First-principles data

PET-MAD-S 1.6 (machine-learned potential) run on tetragonal AlInCdTe₄ (I4̄, #82) finished: Voigt–Reuss–Hill shear modulus = 14.84 GPa, Young's modulus (Voigt–Reuss–Hill average) = 37.50 GPa, elastic tensor component C11 = 39.05 GPa, elastic tensor component C12 = 15.27 GPa, elastic tensor component C13 = 22.81 GPa, elastic tensor component C33 = 38.78 GPa
PET-MAD-S 1.6 (machine-learned potential) run on monoclinic Cu₂Y₂Zn₂As₃P (Cm, #8) finished: Voigt–Reuss–Hill shear modulus = 36.27 GPa, Young's modulus (Voigt–Reuss–Hill average) = 94.88 GPa, Poisson's ratio (Voigt–Reuss–Hill average) = 0.308, polycrystalline longitudinal sound velocity = 4.652 km/s, aggregate shear-wave velocity VS = 2.450 km/s, Debye temperature derived from elastic moduli = 305.6 K
MACE-MPA-0 (machine-learned potential) run on monoclinic Cd₃LiCsO₄ (Cm, #8) finished: Voigt–Reuss–Hill shear modulus = 23.65 GPa, Young's modulus (Voigt–Reuss–Hill average) = 62.52 GPa, Poisson's ratio (Voigt–Reuss–Hill average) = 0.322, polycrystalline longitudinal sound velocity = 3.910 km/s, aggregate shear-wave velocity VS = 2.004 km/s, Debye temperature derived from elastic moduli = 260.1 K
PBEsol run on Cd2GeTe4 (I-4) finished: Voigt–Reuss–Hill shear modulus = 15.72 GPa, Young's modulus (Voigt–Reuss–Hill average) = 40.33 GPa, elastic tensor component C11 = 48.20 GPa, elastic tensor component C12 = 29.95 GPa, elastic tensor component C13 = 22.26 GPa
PBEsol run on SiGe9 (I-4m2) finished: Voigt–Reuss–Hill shear modulus = 50.37 GPa, Young's modulus (Voigt–Reuss–Hill average) = 121.9 GPa, elastic tensor component C11 = 144.4 GPa, elastic tensor component C12 = 20.67 GPa, elastic tensor component C13 = 45.37 GPa
PET-OMAD-S (machine-learned potential) run on hexagonal Y₄C₂SSe (P6̄m2, #187) finished: Voigt–Reuss–Hill shear modulus = 71.94 GPa, Young's modulus (Voigt–Reuss–Hill average) = 175.4 GPa, elastic tensor component C11 = 188.6 GPa, elastic tensor component C12 = 53.72 GPa, elastic tensor component C13 = 58.53 GPa, elastic tensor component C33 = 219.9 GPa
PET-OMAD-S (machine-learned potential) run on orthorhombic GeSi₄C₅ (Imm2, #44) finished: Voigt–Reuss–Hill shear modulus = 165.0 GPa, Young's modulus (Voigt–Reuss–Hill average) = 390.6 GPa, Poisson's ratio (Voigt–Reuss–Hill average) = 0.183, Vickers hardness (empirical model) = 24.92 GPa, polycrystalline longitudinal sound velocity = 10.55 km/s, aggregate shear-wave velocity VS = 6.570 km/s
SevenNet-l3i5+D3(BJ) (machine-learned potential) run on tetragonal magnesium selenate (MgSeO₄) (I4̄, #82) finished: Voigt–Reuss–Hill shear modulus = 5.79 GPa, Young's modulus (Voigt–Reuss–Hill average) = 14.66 GPa, elastic tensor component C11 = 22.88 GPa, elastic tensor component C12 = -2.22 GPa, elastic tensor component C13 = 9.57 GPa, elastic tensor component C33 = 16.51 GPa
PBEsol run on orthorhombic In₃PAs₂ (Imm2, #44) finished: Voigt–Reuss–Hill shear modulus = 28.04 GPa, Young's modulus (Voigt–Reuss–Hill average) = 72.58 GPa, Poisson's ratio (Voigt–Reuss–Hill average) = 0.294, Vickers hardness (empirical model) = 4.234 GPa, polycrystalline longitudinal sound velocity = 4.248 km/s, aggregate shear-wave velocity VS = 2.293 km/s
PET-OMat-S (machine-learned potential) run on tetragonal TiAg₂BeSe₄ (I4̄, #82) finished: Voigt–Reuss–Hill shear modulus = 13.80 GPa, Young's modulus (Voigt–Reuss–Hill average) = 38.19 GPa, elastic tensor component C11 = 69.41 GPa, elastic tensor component C12 = 49.50 GPa, elastic tensor component C13 = 47.50 GPa, elastic tensor component C33 = 66.59 GPa
PBEsol run on MgHe2TiF6 (Fm-3m) finished: Voigt–Reuss–Hill shear modulus = 43.61 GPa, Young's modulus (Voigt–Reuss–Hill average) = 111.3 GPa, elastic tensor component C11 = 199.3 GPa, elastic tensor component C12 = 24.80 GPa, elastic tensor component C44 = 26.33 GPa
MACE-MPA-0 (machine-learned potential) run on cubic Al₃Mn₅ (Im3̄m, #229) finished: Voigt–Reuss–Hill shear modulus = 66.22 GPa, Young's modulus (Voigt–Reuss–Hill average) = 164.9 GPa, elastic tensor component C11 = 141.3 GPa, elastic tensor component C12 = 90.89 GPa, elastic tensor component C44 = 123.5 GPa, Poisson's ratio (Voigt–Reuss–Hill average) = 0.245